vacant O site near the interface of amorphous Al₂O₃ on bixbyite-phase In₂O₃(001), z = 4.0 Å into a-Al₂O₃ (z = 0 at interface 1), bonding neighbors: 3 Al
functional: hybrid DFT (HSE06)
remark: one site in one model; shallow levels aren't counted; includes a wider rearrangement of the stack; a lower structure may be missing
thermodynamically stable charge state for all Fermi levels in the gap of bixbyite In₂O₃: 2 e

atomic Cl on TaSi₂(101̄2), Si termination, precovered by 15.7 Si per nm², surface cell area 1.53 nm²
functional: rev-vdW-DF2
remark: this method missed its lab check on clean surfaces; the surface itself rearranges; the layer rearranges into a lower form than its reference; an adsorbed state may be short-lived; the layer has a lower arrangement that the search missed; the layer is metastable
adsorption energy E_ads (negative = bound): -3.75 eV